| crystal | space group | case | functional | remark | result |
|---|---|---|---|---|---|
| 4H-SiC | P63mc, No. 186 | Mn_{Si}, 4H phase, S = 5/2 center at the Si h site, net charge -2 e, local symmetry close to C_3v | r2SCAN on HSE06 geometries | - | total spin population on the C atoms 0.44 electrons; total spin population on the Mn atoms 4.18 electrons; total spin population on the Si atoms 0.37 electrons |
| alpha-quartz SiO2 | - | C_{Si}, charge state -1, total spin 1/2, approximate point group C1 | HSE06 hybrid DFT | this charge is never the stable one | total spin population on the C atoms 0.67 electrons; total spin population on the O atoms 0.30 electrons; total spin population on the Si atoms 0.03 electrons |
| o-HfO2 | Pca21, No. 29 | (V_{O} + C_{O}) complex, charge state -1, total spin 1/2, O sites with CN = 3 (avg. O–Hf 2.10 Å) and CN = 4 (avg. 2.18 Å), point group ≈ C1 | PBEsol on HSE06 geometries | this charge is never the stable one; the electron may be partly the host's own | total spin population on the C atoms 0.07 electrons; total spin population on the Hf atoms 0.62 electrons; total spin population on the O atoms 0.31 electrons |
| monoclinic ZrO2 | P21/c | C on O's site next to a vacancy of O, charge +1, spin 1/2, on the O site with 4 Zr at a mean 2.21 Å and the O site with 3 Zr at a mean 2.09 Å, about C1 symmetry | PBEsol on HSE06 geometries | this charge is never the stable one | total spin population on the C atoms 0.62 electrons; total spin population on the O atoms 0.25 electrons; total spin population on the Zr atoms 0.12 electrons |